Calculated properties

Within DFT (PBEsol), a single Mo adatom on Ru(0001) with Sn in a quarter of its top layer (remark: the added element's arrangement is assumed) is found to have an energy change on exchange with a surface atom of -1.798 eV.

Within DFT (r2SCAN), an In atom (with a share of the trapped electrons; neighbours O at 2.13, 2.14 and 2.19 Å; nearest metal In at 3.00 Å; 2.39 Å from the defect) at interstitial H (charge -1; as a hydroxyl; nearest metals In at 2.4 Å, In at 2.5 Å, In at 2.6 Å, In at 2.7 Å and In at 2.9 Å) in a-In–Ga–Zn–O with cation ratio In:Ga:Zn = 10:1:1 (remark: such values missed their lab check, which had only other elements; a learned potential made the glass; the structure isn't a minimum in HSE06; it may ionize in a larger cell; metals trap two of the electrons, and in HSE06 such forms are almost never as stable as charge +1; includes a lasting rearrangement of the glass; the sign means little, as η is near 1) is found to have a quadrupole coupling C_Q of ¹¹⁵In of 278 MHz and a field-gradient asymmetry η of 0.90.

Within RPBE + transition-state theory with r²SCAN vibrations, the Zr-Al compound ZrAl in Cmcm (stoichiometric crystal) (remark: the same calculation in r2SCAN missed its lab check on diffusion in compounds; a lower path may exist) is found to have a Arrhenius activation energy at 300 °C of the net-transport (not tracer) diffusivity of Al (along a) of 2.94 eV, a log10 of the net-transport (not tracer) diffusivity of Al in cm²/s at 100 °C (along a) of -40.7, a log10 of the net-transport (not tracer) diffusivity of Al in cm²/s at 300 °C (along a) of -26.8 and a log10 of the net-transport (not tracer) diffusivity of Al in cm²/s at 400 °C (along a) of -23.0.

An O atom (bonded to 2 Ga and 1 Zn; 3.85 Å from the defect) at interstitial H (charge +1; as a hydroxyl; nearest metals Ga at 2.4 Å, Ga at 2.5 Å, Zn at 2.9 Å, Zn at 3.1 Å and Ga at 3.2 Å) in reduced-density amorphous InGaZnO<sub>4</sub> (ρ = 5.24 g cm⁻³) was studied in DFT (r2SCAN) (remark: not checked against measurements; a learned potential made the glass; without the cell's charged background, about 0.2 eV higher per unit of positive charge; with the core hole its sign may differ), where its initial-state O 1s binding-energy shift (relative to its element's mean in the defect-free film) equals 0.20 eV and its initial-state O 1s binding-energy shift (relative to the same atom without the defect) equals 0.17 eV.

A free-standing 1.21 nm diameter [100] nanowire of nickel disilicide (NiSi<sub>2</sub>) in Fm-3m (48 atoms per repeat, as Ni16Si32) was studied in RPBE on rescaled r²SCAN geometries (remark: not checked against measurements), where its excess energy over the bulk crystal (0 K) equals 0.320 eV/atom and its excess energy per nominal surface area (0 K) equals 1.16 J/m².

Within DFT (PBEsol), (Li, Ta)-codoped w-AlN with Li on 8.33% and Ta on 8.33% of cation sites (stress-free, one quasi-random Al40Li4Ta4N48 cell) (remark: not checked against measurements) is found to have a lattice constant a of 3.173 Å and a lattice constant c of 4.947 Å.

the dissociation of PO<sub>2</sub>Cl⁻ into POCl⁻ and O in the gas phase was studied in ωB97M-V//ωB97X-D3(BJ) (remark: not checked against measurements), where its dissociation energy at 0 K equals 5.60 eV.

The reaction Ru(dmbd)(CO)3 → Ru(dmbd)(CO)2* + CO (Ru(dmbd)(CO)3 = tricarbonyl(2,3-dimethylbutadiene)ruthenium) at a full inhibitor layer of acetylacetone (enol) (bound by Hacac + NH2* → C5H7O2* + NH3; 3.4 per nm²) on amorphous Si3N4 with 4.3 NH2 and 4.3 NH per nm² (1.16 nm² cell, gas at 10 Pa) was studied in transition-state theory on HSE06-D3(BJ)//r²SCAN+rVV10 (remark: not checked against measurements; a structure isn't fully relaxed; from a constrained structure, not a true saddle; its edge-sharing tetrahedra may be unusually reactive; one patch of a glass that a learned potential made; the slab has a lower form; with estimated vibrations), where its log10 of the rate constant of the reaction from the adsorbed state in s⁻¹ (250 °C) equals -62.1.

Within rev-vdW-DF2, *BH<sub>2</sub>F → *BHF + *H over Rh(111) (remark: this method missed its lab check; the path may rise further; only an estimate, as no saddle converged; further bonds break past the saddle) is found to have an activation barrier from the adsorbed reactant of 0.00 eV and an energy of the transition state relative to the gas-phase reactant of -0.10 eV.

Within harmonic transition-state theory on rev-vdW-DF2, the reaction CuO(iPr-amd)* → Cu(iPr-amd)* + O* on Cu(111) (iPr-amd: N,N'-diisopropylacetamidinate) (remark: this method missed its lab check on barriers; the saddle has no imaginary mode on a rigid slab) is found to have a log10 of the forward rate constant in s⁻¹ (200 °C) of 4.9, a log10 of the forward rate constant in s⁻¹ (300 °C) of 6.3, a log10 of the forward rate constant in s⁻¹ (400 °C) of 7.2 and a log10 of the backward rate constant in s⁻¹ (300 °C, per site at unit coverages) of 10.1.

Within r²SCAN+rVV10, Al,F-codoped monoclinic ZrO<sub>2</sub> (P21/c) with Al on 12.5% of cation sites and F on 6.25% of anion sites (stress-free, one quasi-random Zr28Al4O60F4 cell) is found to have an effective coordination number of Al of 5.1, a mean bond length of Al of 1.879 Å, an effective coordination number of Zr of 6.4, a mean bond length of Zr of 2.128 Å, an effective coordination number of O of 3.2 and a mean bond length of O of 2.090 Å.

interstitial H in amorphous In-Ga-Zn oxide (In:Ga:Zn = 1:3:2) was studied in HSE06 + transition-state theory with r²SCAN prefactors (remark: a learned potential made the glass; the activation energy is too high, to judge by measurements), where its standard deviation over samples of the activation energy of the defect's diffusivity (charge +1, 100 to 400 °C) equals 0.20 eV.

Within TASK, an As DB (neighbors: 2 Ga, 1 In) with F added, close to the interface between Al<sub>2</sub>O<sub>3</sub> and In<sub>0.5</sub>Ga<sub>0.5</sub>As(110) (1.0 Å into the In0.5Ga0.5As from interface 2, the lower (110) face of In0.5Ga0.5As against Al2O3) (remark: one site in one model; a metastable level in HSE06; a lower structure may be missing; the passivant also bonds to other atoms; the passivant doesn't stay bonded at the defect; the defect moves or rebonds away from this site; its depth differs with its charge; the same calculation in HSE06 missed its lab check) is found to have a transition level above valence band of In0.5Ga0.5As (0/-1) of 0.15 eV.

Within optB88-vdW//rev-vdW-DF2, the reaction Sc(N(CH3)2)* + H* → Sc* + HN(CH3)2* on Al/Sc-terminated Al3Sc(111) (remark: this method puts whole depositions too far uphill) is found to have a reaction energy (each species adsorbed separately) of 1.02 eV.

An O atom (in C4H12NO3Si; bonded to H and O; donating an H bond to O) of the adsorbed product of the step O-SiMe2(NMe2)* + O3 → O-SiMe(NMe2)(CH2-OOOH)* (earlier: SiMe2(NMe2)2 binds at O-H and loses NMe2 as HNMe2) on α-cristobalite SiO2(101) with 4.9 single silanols per nm² (coverage 0.61 per nm²) was studied in r²SCAN ΔSCF on r²SCAN+rVV10 geometries (remark: its lab check passed, but had no case like this; the product may have lower forms; less sure, as electrons probably drifted into a level that the hole pulls down), where its core-level O 1s binding energy (from the vacuum level of the adsorbate-free surface, calibrated to one measured line) equals 539.54 eV, its core-level O 1s binding-energy shift (relative to the substrate's own line) equals 1.56 eV and its final-state (screening) part of the O 1s shift (relative to the substrate's own line) equals -0.08 eV.

Within r²SCAN+rVV10//rev-vdW-DF2, H atom transfer from adsorbed CH<sub>2</sub>CHC to the Si-terminated (112) surface of tetragonal MoSi<sub>2</sub>, leaving CHCHC* (remark: the same calculation in rev-vdW-DF2 missed its lab check) is found to have an activation barrier from the adsorbed reactant of 1.71 eV.

Within HSE06 ΔSCF on r²SCAN+rVV10 geometries, a C atom (bonded to 3 H and C; one of 3 alike) of intact adsorbed tBuNH2 on a-Al<sub>2</sub>O<sub>3</sub> functionalized with OH at 7.2 groups/nm² (coverage 0.90 per nm²) (remark: one small patch, and a learned potential made the glass; the surface is metastable, as it has a lower form) is found to have a core-level C 1s binding energy (from the vacuum level of the adsorbate-free surface, calibrated to one measured line) of 290.62 eV.

An In atom (bonded to 5 O; 2.69 Å from the defect) at interstitial H (charge -1; as a hydroxyl; nearest metals Ga at 2.4 Å, Ga at 2.5 Å, In at 2.7 Å, In at 2.7 Å and Ga at 2.7 Å) in amorphous In-Ga oxide (In:Ga = 1:1) was studied in HSE06 on r²SCAN geometries (remark: such values missed their lab check, which had only other elements; a learned potential made the glass; metals trap two of the electrons, and in HSE06 such forms are almost never as stable as charge +1; includes a lasting rearrangement of the glass), where its quadrupole coupling C_Q of ¹¹⁵In equals 261 MHz.

Substitutional Tl in diamond cubic silicon (charge 0, spin 1/2, about C3v symmetry, nucleus: Si with 4 Si at 2.35 to 2.36 Å, 3.71 Å from the atom with the most spin, mean of 3 alike) was studied in hybrid DFT (HSE06) (remark: probably depends on the cell's size; the isotropic part lacks core polarization), where its isotropic ²⁹Si hyperfine coupling a equals -9.29 MHz and its axial ²⁹Si hyperfine coupling b (A∥ = a + 2b) equals -4.86 MHz.

adsorbed N<sub>2</sub>H<sub>4</sub> on clean anatase-TiO<sub>2</sub>(101) (coverage 0.86 per nm², intact) was studied in HSE06-D3//r²SCAN+rVV10, where its adsorption energy (negative if bound) equals -1.43 eV.

Within a collision-limit estimate on r²SCAN-D4//PBE0-D3(BJ), the gas-phase reaction ZnCl(NHiPr) → ZnCl + NHiPr (remark: not checked against measurements) is found to have a log10 of an upper bound on the high-pressure rate constant in s⁻¹ (200 °C) of -14.2, a log10 of an upper bound on the high-pressure rate constant in s⁻¹ (300 °C) of -8.4 and a log10 of an upper bound on the high-pressure rate constant in s⁻¹ (400 °C) of -4.4.

the reaction CCC* → C2* + C* on Si-terminated IrSi(011) (axes b < a < c) was studied in optB88-vdW//rev-vdW-DF2 (remark: not checked against measurements), where its reaction energy (each species adsorbed separately) equals 0.89 eV.

The reaction N-H* + Hf(MeCp)2Me2 → N-Hf(MeCp)Me2* + MeCpH (Hf(MeCp)2Me2 = dimethylbis(methylcyclopentadienyl)hafnium) on (3 NH<sub>2</sub> + 1 NH<sub>3</sub>) per 4 top Al atoms on AlN(0001) (1.00 nm² cell) was studied in r²SCAN+rVV10 (remark: crowded by its periodic images; the polar slab has an unscreened field), where its Bader charge of the reacting Hf atom at the transition state equals 2.25 e.

the S-loss channel forming CS⁻ in DEA to gaseous CS<sub>2</sub> was studied in B2GP-PLYP-D3(BJ)//ωB97X-D3(BJ) (remark: not checked against measurements), where its thermochemical threshold energy at 0 K equals 4.62 eV.